Simulation summary

RPBE run on sulfur atom bound to the bare ruthenium(0001) surface, coverage 0.99 per nm² finished: min. d(S–Ru), adsorbate S to surface Ru = 2.33 Å